| crystal | space group | case | functional | remark | Si 2p core-electron binding energy shift ΔCEBE referenced to defect-free bulk (initial-state model, mean of 3 atoms at a distance of 2.4 Å from the defect centre) [eV] | C 1s BE(defective) − BE(pristine), initial state only, 2-atom mean for the lower-valued of 2 kinds of site at 2.6 Å from the defect centre [eV] | C 1s BE shift vs. defect-free bulk in the initial-state approximation (single atom 2.6 Å from the defect centre, higher-valued of 2 environments at this distance) [eV] | C 1s core-electron binding energy shift ΔCEBE referenced to defect-free bulk (initial-state model, mean of 4 atoms at a distance of 3.2 Å from the defect centre) [eV] | C 1s core-electron binding energy shift ΔCEBE referenced to defect-free bulk (initial-state model, mean of 2 atoms at a distance of 3.6 Å from the defect centre) [eV] | C 1s core-electron binding energy shift ΔCEBE referenced to defect-free bulk (initial-state model, mean of 2 atoms at a distance of 3.8 Å from the defect centre) [eV] |
|---|---|---|---|---|---|---|---|---|---|---|
| 4H-SiC | No. 186 | Mg-O pair (Mg_Si–O_C), 4H phase, q = 0, Si and C lattice sites with 4 Si–C distances of 1.88–1.89 Å and 4 C–Si distances of 1.88–1.90 Å, respectively | r²SCAN | such values missed their lab check | 1.11 | -1.25 | -1.14 | 0.32 | 0.34 | 0.28 |